crystal; space group; method; remark; relative energy vs. P-4 ordering [meV per atom]
Mg5Cd3S8; Cmm2, no. 35; TPSS; doubtful: it includes the strain energy of another functional's geometry; 1.767